binary-encounter-Bethe (BEB) theory on Hartree-Fock orbitals with an ωB97M-V threshold predicts that gaseous AlF(OH) (name: fluoro(hydroxo)aluminium) (remark: not checked against measurements) has a k<sub>ion</sub> (Maxwellian electrons, k<sub>BT</sub> = 2 eV) of 2e-16 m³/s, a k<sub>ion</sub> (Maxwellian electrons, k<sub>BT</sub> = 3 eV) of 1.2e-15 m³/s, a k<sub>ion</sub> (Maxwellian electrons, k<sub>BT</sub> = 5 eV) of 6.9e-15 m³/s and a k<sub>ion</sub> (Maxwellian electrons, k<sub>BT</sub> = 10 eV) of 3.4e-14 m³/s.
transition-state theory on ωB97M-V//r²SCAN+rVV10 predicts that the reaction C4H11O3Si* + H* → C4H10 + H2O3Si* at a full inhibitor layer of butyltrihydroxysilane (bound by Si(nBu)(OH)3 + OH* → SiC4H11O3* + H2O; 3.6 per nm²) on amorphous Al<sub>2</sub>O<sub>3</sub> with 7.2 OH/nm² (simulation cell cross-section 1.11 nm²) (remark: r2SCAN+rVV10 missed its lab check on layers' densities and losses; a higher saddle may lie on the way; one patch of a glass that a learned potential made; the slab has a lower form) has a log10(net TOF / s⁻¹) at 150 °C, without competing reactions of -11.1, a log10(net TOF / s⁻¹) at 250 °C, without competing reactions of -6.5, a log10(net TOF / s⁻¹) at 350 °C, without competing reactions of -3.4 and a log10(net TOF / s⁻¹) at 450 °C, without competing reactions of -1.2.
detailed balance with unit sticking on r²SCAN+rVV10//rev-vdW-DF2 predicts that C<sub>2</sub>H<sub>6</sub>(ads) on CoAl(110) with Al/Co termination (remark: the same calculation in rev-vdW-DF2 missed its lab check on binding energies; the slab's lower magnetic state isn't used) has a log10 of the rate constant for desorption in s⁻¹ at 200 °C of 11.6, a log10 of the rate constant for desorption in s⁻¹ at 300 °C of 11.9 and a log10 of the rate constant for desorption in s⁻¹ at 400 °C of 12.0.
LDA predicts that a 5-layer stack of WSe2 in AbA CaC AbA BaB AcA stacking (stacking notation starts at the bottom, capitals mark anions) (remark: not checked against measurements; the LDA lacks long-range dispersion) has an E<sub>b</sub> per interface of 12.68 meV Å⁻².